With DFT (PBEsol), we obtain for orthorhombic Pt3Pd2In in Fddd (under an applied pressure of 2.5 GPa) an average volume per atom of 15.3 A^3/atom. Calculations on SiClF3 in Cmc21 (at 4 GPa) with HSE06+D3 (remark: without LO-TO splitting) yield a top zone-centre optical mode of 995 cm⁻¹. Calculations on Mg4In4Sn in Cm (on the lattice of Mg4In4Ga) with DFT (r2SCAN) yield a mean nearest-neighbour distance of 3.045 Å and an average nearest-neighbor distance at the 12-coordinate Sn site of 3.203 Å. Calculations on cubic CaMoF6 in Fm-3m with vdW-DF-C09 yield a D(E) averaged from about 0.2 eV below to about 0.2 eV above E_F of 0.936 states/eV per atom, a spin polarization near the Fermi level of 100 % and a highest spin moment of any atom of 1.615 Bohr magnetons. With HSE12s, we obtain for MgAg2ZrSe4 in I-4 a calculated min. direct gap of 3.053 eV, a hole effective mass (harmonic mean over directions) of 1.130 m_0, a G_Hill of 10.91 GPa, a polycrystalline Young's modulus (Hill) of 30.32 GPa, an elastic constant C11 of 55.46 GPa and an elastic constant C12 of 39.63 GPa. Calculations on orthorhombic Zr4V2Ge5 in Ibam with PET-OMat-S (machine-learned potential) yield a G_Hill of 84.28 GPa, a polycrystalline Young's modulus (Hill) of 207.6 GPa, a Poisson's ratio ν_H in the Hill approximation of 0.232, a polycrystalline P-wave velocity of 5.804 km/s, a polycrystalline transverse sound velocity of 3.431 km/s and a Debye temperature from elastic constants of 435.9 K. Calculations on trigonal Cr2TiW2N5 in P3m1 (P3m1 configuration, 5% heteroatomic pairs) with DFT (r2SCAN) yield a D(E) averaged from about 0.4 eV below to about 0.4 eV above E_F of 0.456 states/eV per atom, a spin polarization near the Fermi level of 62.08 % and a highest spin moment of any atom of 1.805 Bohr magnetons. Calculations on trigonal Fe7Al2 in P-3m1 with DFT (PBEsol) yield an average volume per atom of 11.3 A^3/atom.